{"formula": "In3TeSe3", "sg": "No. 148", "case": "(0001) facet, terminated by 3 Se over 3 In", "xc": "r²SCAN+rVV10", "surface relaxation Δz of the outer Se atoms (relative to the slab center, outward positive) [angstrom]": 0.00}
{"formula": "ScInS3", "sg": "Cmc21", "case": "Mg on In's site", "xc": "HSE06", "charge-state transition level (+1/−1) referenced to the VBM [eV]": 0.32, "charge-state transition level (+1/−1) under the CBM [eV]": 2.36}
{"formula": "Ga4Sb3As", "sg": "No. 121", "case": "Si_Ga defect, at the chemical potential limit most favorable to the defect", "xc": "r²SCAN+rVV10 with HSE06 band edges", "formation energy (charge +1, Fermi level at VBM) [eV]": 0.28, "formation energy (charge 0, Fermi level at VBM) [eV]": 1.15, "formation energy (charge -1, Fermi level at VBM) [eV]": 2.74}
{"formula": "PbUO4", "sg": "No. 57", "case": "F_O defect, 8e Wyckoff site, (x, y, z) = (0.3, 0.09, 0.58)", "xc": "r²SCAN with HSE06 band edges", "emission linewidth at 300 K for hole capture by the 0 charge state [eV]": 0.62}